AgZr(BO3)2 (C2/c, no. 15) by r2SCAN → number of 2p electrons per oxygen atom in filled states 4.9, centroid of the occupied O 2p PDOS (E_VBM = 0) -3.49 eV